amorphous InGaZnO4 of low density (5.53 g/cm³), O atom (bonded to 2 Ga and 1 Zn; 2.35 Å from the defect) at an O vacancy holding one H (charge -1; as H on metal; the missing O was bonded to 1 In and 2 Ga; nearest metals Ga at 1.6 Å, In at 2.1 Å, Ga at 2.5 Å, Zn at 3.4 Å and In at 3.5 Å); r2SCAN (remark: such values missed their lab check; a learned potential made the glass; metals trap two of the electrons, and in HSE06 such forms are almost never as stable as charge +1; includes a lasting rearrangement of the glass); C_Q(¹⁷O): 5.04 MHz; quadrupole asymmetry parameter η: 0.54